Computed values

Q: What does optB88-vdW//r²SCAN+rVV10 give for tris(acetylacetonato)rhodium adsorbed on a full inhibitor layer of (dimethylamino)trimethylsilane (bound by SiMe3(NMe2) → SiC5H14N* + ½ H2; 1.9 per nm²) on Ru(0001) (clean surface) (surface cell area 1.57 nm²) (remark: not checked against measurements)?
A: The ΔE_ads for the molecularly adsorbed state (negative = stable) is -1.12 eV.